evGW0@r2SCAN run on beta-selenium dioxide, iron substituting for selenium (site 2 of 2), 1 in 8 finished: computed widest gap near the Fermi level = 3.471 eV, computed gap between filled and empty levels = 3.471 eV
HISS run on monoclinic CdCl4K2 in C2/m, (100)-oriented surface, 11.5 Å film finished: electron affinity = 1.8 eV
DFT (LDA) run on PbFCl-type FNdS finished: largest spin moment on one atom = 3.060 μB
optB88-vdW run on marcasite iron disulfide in Pnnm, (100)-oriented surface, 4.4 Å film (remark: doubtful: it includes the strain energy of another functional's geometry) finished: surface energy = 2.2 J/m²
DFT-r2SCAN run on orthorhombic Al3InLa2Pd4 in C222, neutral aluminum-on-lanthanum antisite, 30-atom cell finished: mean outward shift of the defect site's first shell of neighbours = -0.079 Å, largest shift of a host atom = 1.185 Å
DFT (LDA) run on tetragonal SbTi3 in I4/mcm, (101)-oriented surface, 11.6 Å film (remark: doubtful: it includes the strain energy of another functional's geometry) finished: surface energy = 1.8 J/m²
DFT-PBEsol run on monoclinic AsCsO8PTa in Cm finished: volume = 17 Å³ per atom
r2SCAN+SOC run on monoclinic Br4Cs2F2Ta in C2/m, neutral tantalum interstitial, 36-atom cell, from the pure elements (remark: doubtful: it includes the strain energy of another functional's geometry) finished: defect formation energy = 3.3 eV
vdW-DF-cx run on trigonal C2Hf3N in P-3m1, (10-10)-oriented surface, 8.4 Å film (remark: doubtful: it includes the strain energy of another functional's geometry) finished: surface energy = 4.4 J/m²
GAM run on hexagonal GaMg2Rh in P63/mmc finished: density of states within about 0.4 eV of the Fermi level = 0.497 states/eV per atom
DFT (LDA) run on rhombohedral AgBaZn2 in R3m, (11-20)-oriented surface, 9.0 Å film finished: work function = 3.2 eV
DFT-r2SCAN run on rhombohedral ordered MgSe0.5Te0.5 in R-3m, (10-10)-oriented surface, 10.4 Å film finished: computed band gap = 0.8 eV
DFT (LDA) run on monoclinic ordered In0.6Ga0.4As in C2, (100)-oriented surface, 14.0 Å film (remark: doubtful: it includes the strain energy of another functional's geometry) finished: surface energy = 1.0 J/m²
r2SCAN+D3(BJ) run on Fe8S4TeSe3 in I4mm finished: energy of formation = -0.2 eV per atom
DFT-HSE06 run on tetragonal Ag2NaPS4 in I-42m finished: computed widest gap near the Fermi level = 2.737 eV, computed gap between filled and empty levels = 2.737 eV
DFT-r2SCAN run on monoclinic GeLaRh in C2/m, (001)-oriented surface, 10.4 Å film finished: surface energy = 0.9 J/m²
PET-OMat-S (machine-learned potential) run on CdHgZn2Te4 in Cm, (010) surface, 11.1 Å film finished: surface energy = 0.1 J/m²
DFT-r2SCAN run on tetragonal Sc6Se8Zr in I4/mmm, neutral zirconium interstitial, 30-atom cell finished: density of states within about 0.4 eV of the Fermi level = 0.493 states/eV per atom
DFT-r2SCAN run on tetragonal Cl5Fr2MoO in I4mm, (100)-oriented surface, 7.3 Å film finished: largest spin moment on one atom = 0.480 μB
DFT-PBEsol run on Co2AlSi in P4/mmm, (110) surface, 11.4 Å film finished: surface energy = 2.1 J/m²
PBEsol+DMFT run on hexagonal Au3Pd in P63/mmc, (0001)-oriented surface, 9.4 Å film finished: computed band gap = 0.0 eV
DFT-PBEsol run on rhombohedral cesium hexafluoroaurate in R-3m, (11-20)-oriented surface, 16.1 Å film finished: computed band gap = 2.3 eV
DFT-HSE06 run on orthorhombic cesium permanganate in Pnma, (001)-oriented surface, 7.9 Å film finished: computed smallest direct gap = 3.787 eV
DFT-r2SCAN run on orthorhombic CdHgSTe in I212121, gallium substituting for mercury, 1 in 8 finished: computed widest gap near the Fermi level = 0.215 eV, computed gap between filled and empty levels = 0.000 eV